First-principles data

crystal, system, functional, remark, result
a shorted capacitor of wurtzite Al0.67Sc0.33N (0001) between Ru(0001) electrodes, "8 cation planes thick, ordered alloy with zigzag chains of the rarer cation, hcp Ru strained to fit the film, abrupt single-domain model, with 1/3 N removed for each outermost cation at its top interface, polarized away from the top interface", PBEsol with a finer k-mesh on r2SCAN+rVV10 geometries, the same calculation in HSE06 missed its lab check, φBn at the interface where P points from the electrode into the film 1.05 eV; Schottky barrier for electrons ΦBn (P toward the contact) 1.45 eV; p-type SBH (polarization away from the interface) 1.79 eV; p-type Schottky barrier with polarisation pointing towards the interface 1.39 eV
wurtzite-phase Al0.86B0.14N (0001) layer between two grounded V-terminated VN (111) contacts, "8-cation-layer film, minority cations ordered in zigzag chains, rocksalt VN electrodes strained to the film lattice, monodomain", LDA on r2SCAN+rVV10 geometries, the same calculation in HSE06 missed its lab check; an interface reacted; sensitive to spin, φBn at the interface where P points from the electrode into the film 1.95 eV; Schottky barrier for electrons ΦBn (P toward the contact) 2.13 eV; p-type SBH (polarization away from the interface) 2.57 eV; p-type Schottky barrier with polarisation pointing towards the interface 2.39 eV
a shorted capacitor of polar (Pca21) Hf0.5Zr0.5O2 (001) between W(110) electrodes, "8 cation planes thick, ordered alloy, bcc W strained to fit the film, abrupt single-domain model, polarization counted from cubic fluorite, with Mo in place of the metal of the electrode's first plane at its top interface, polarized toward the top interface", RPBE on r2SCAN+rVV10 geometries, the same calculation in HSE06 missed its lab check, φBn at the interface where P points from the electrode into the film 1.33 eV; Schottky barrier for electrons ΦBn (P toward the contact) 1.44 eV; p-type SBH (polarization away from the interface) 2.83 eV; p-type Schottky barrier with polarisation pointing towards the interface 2.73 eV
Pca2_1 ZrO2(001) ferroelectric capacitor with Ni-terminated NiSi2(001) electrodes under short-circuit boundary conditions, "single-domain film of 8 cation layers, abrupt interfaces, fluorite NiSi2 coherently strained to the film, cubic fluorite as the polarization reference", PBEsol in Quantum ESPRESSO on r2SCAN+rVV10 geometries, the same calculation in HSE06 missed its lab check; the electrode is strained by up to 5.8%, Schottky barrier for electrons ΦBn (P toward the contact) 2.48 eV; p-type Schottky barrier with polarisation pointing towards the interface 1.34 eV